Computed values

crystal; system; theory; remark; result
amorphous HfO₂ with 6.7×10¹⁴ OH/cm²; trimethylgallium adsorbed, 1.19 nm² periodic slab, gas held at 10 Pa; transition-state theory on r2SCAN+rVV10; "not checked against measurements; one patch of a glass that a learned potential made"; log10 θ_mol,eq (fractional, non-reactive) at 250 °C -3.5
bare TiN(100); "MoCl5 adsorbed on a full inhibitor layer of butyltrihydroxysilane (bound by Si(nBu)(OH)3 → SiC4H11O3* + ½ H2; 5.6 per nm²), 1.78 nm² cell, gas at 10 Pa"; transition-state theory on optB88-vdW//r2SCAN+rVV10; "not checked against measurements; its electronic state is in doubt; the adsorbed precursor is ionized, so this holds only at about one per cell; with estimated vibrations"; log10 θ_mol,eq (fractional, non-reactive) at 400 °C -6.8
clean Ru(0001) surface; "(cyclopentadienyl)tris(dimethylamido)hafnium adsorbed on a full inhibitor layer of diethyl sulfide (bound by Et2S → C2H5S* + C2H5*; 2.5 per nm²), 1.57 nm² periodic slab, gas held at 10 Pa"; transition-state theory on optB88-vdW//r2SCAN+rVV10; "not checked against measurements; with estimated vibrations"; log10 θ_mol,eq (fractional, non-reactive) at 250 °C -5.5
amorphous TiO2 with 4.1 OH per nm²; "MoO2Cl2 adsorbed on a full inhibitor layer of acetylacetone (enol) (bound by Hacac + OH* → C5H7O2* + H2O; 2.0 per nm²), less one molecule per cell,, 1.46 nm² cell, gas at 10 Pa"; transition-state theory on rev-vdW-DF2//r2SCAN+rVV10; "not checked against measurements; a better pose may have been missed; one patch of a glass that a learned potential made; with estimated vibrations"; log10 θ_mol,eq (fractional, non-reactive) at 400 °C -6.4
amorphous SiO₂ with 4.1×10¹⁴ OH/cm²; "bis(cyclopentadienyl)ruthenium adsorbed on a full inhibitor layer of (dimethylamino)trimethylsilane (bound by SiMe3(NMe2) + H* → SiC3H9* + C2H7N; 2.8 per nm²), less one molecule per cell,, 1.45 nm² periodic slab, gas held at 10 Pa"; transition-state theory on optB88-vdW//r2SCAN+rVV10; "not checked against measurements; one patch of a glass that a learned potential made; the slab has a lower form; with estimated vibrations"; log10 θ_mol,eq (fractional, non-reactive) at 250 °C -4.5
amorphous Al₂O₃ with 7.2×10¹⁴ OH/cm²; MoOF4 adsorbed, 1.11 nm² periodic slab, gas held at 10 Pa; transition-state theory on rev-vdW-DF2//r2SCAN+rVV10; "not checked against measurements; one patch of a glass that a learned potential made; the reference surface relaxed to a lower form; the slab has a lower form"; log10 θ_mol,eq (fractional, non-reactive) at 250 °C 0.0
clean W(110) surface; "Mo(CO)6 adsorbed on a full inhibitor layer of ethanol (bound by EtOH → C2H5O* + ½ H2; 6.7 per nm²), 1.48 nm² periodic slab, gas held at 10 Pa"; transition-state theory on rev-vdW-DF2//r2SCAN+rVV10; "not checked against measurements; it binds more strongly between the inhibitors; with estimated vibrations"; log10 θ_mol,eq (fractional, non-reactive) at 250 °C -10.0
amorphous Ta₂O₅ with 4.7×10¹⁴ OH/cm²; tris(acetylacetonato)ruthenium adsorbed, 1.27 nm² periodic slab, gas held at 10 Pa; transition-state theory on optB88-vdW//r2SCAN+rVV10; "not checked against measurements; crowded by its periodic images; one patch of a glass that a learned potential made; the slab has a lower form"; log10 θ_mol,eq (fractional, non-reactive) at 250 °C 0.0
bare C54-phase TiSi₂(001); "MoCl5 adsorbed on a full inhibitor layer of acetylacetone (enol) (bound by Hacac → C5H7O2* + H*; 2.6 per nm²), less one molecule per cell,, 1.57 nm² periodic slab, gas held at 10 Pa"; transition-state theory on r2SCAN+rVV10; "not checked against measurements; the slab has a lower form; with estimated vibrations"; log10 θ_mol,eq (fractional, non-reactive) at 400 °C 0.0
wurtzite CoO(0001) with 5.7 bridging OH per nm² (a model of cobalt's native oxide); "MoO2Cl2 adsorbed on a full inhibitor layer of acetic acid (bound by AcOH + OH* → C2H3O2* + H2O; 5.7 per nm²), less one molecule per cell,, 1.40 nm² cell, gas at 10 Pa"; transition-state theory on HSE06-D3(BJ)//r2SCAN+rVV10; "not checked against measurements; with estimated vibrations"; log10 θ_mol,eq (fractional, non-reactive) at 400 °C -0.2
amorphous Si2N2O with 1.7 NH2, 3.4 OH and 3.4 NH per nm²; SiHCl3 adsorbed, 1.18 nm² cell, gas at 10 Pa; transition-state theory on rev-vdW-DF2//r2SCAN+rVV10; "not checked against measurements; includes a surface proton's move; one patch of a glass that a learned potential made; the slab has a lower form"; log10 θ_mol,eq (fractional, non-reactive) at 250 °C -10.6
clean Co(0001) surface; "tetrakis(dimethylamido)hafnium adsorbed on a full inhibitor layer of ethanol (bound by EtOH → C2H5O* + ½ H2; 5.4 per nm²), 1.47 nm² periodic slab, gas held at 10 Pa"; transition-state theory on rev-vdW-DF2//r2SCAN+rVV10; "not checked against measurements; with estimated vibrations"; log10 θ_mol,eq (fractional, non-reactive) at 250 °C -10.5
a-Si₃N₄ surface bearing 4.3 NH₂ groups and 4.3 NH groups per nm²; MoOF4 adsorbed, 1.16 nm² periodic slab, gas held at 10 Pa; transition-state theory on HSE06-D3(BJ)//r2SCAN+rVV10; "not checked against measurements; an electron probably moves on adsorption; one patch of a glass that a learned potential made; the slab has a lower form"; log10 θ_mol,eq (fractional, non-reactive) at 250 °C 0.0
Si(100)-(2×1) with Cl-Si-Si-Cl surface dimers (one Cl per dimer atom); GeCl4 adsorbed, 1.18 nm² periodic slab, gas held at 10 Pa; transition-state theory on ωB97M-V//r2SCAN+rVV10; not checked against measurements; log10 θ_mol,eq (fractional, non-reactive) at 250 °C -9.4
bare Mo(110); "HfCl4 adsorbed on a full inhibitor layer of 3-hexyne (bound by hexyne → C6H9* + ½ H2; 3.3 per nm²), 1.54 nm² cell, gas at 10 Pa"; transition-state theory on optB88-vdW//r2SCAN+rVV10; "not checked against measurements; with estimated vibrations"; log10 θ_mol,eq (fractional, non-reactive) at 250 °C -7.6
hydroxylated ZrO₂(1̄11) in the monoclinic phase, with 4.5 bridging OH/nm²; Hf(NO3)4 adsorbed, 1.33 nm² periodic slab, gas held at 10 Pa; transition-state theory on HSE06-D3(BJ)//r2SCAN+rVV10; "not checked against measurements; includes a rearrangement of the surface; the adsorbed molecule has a nearly broken bond"; log10 θ_mol,eq (fractional, non-reactive) at 250 °C 0.0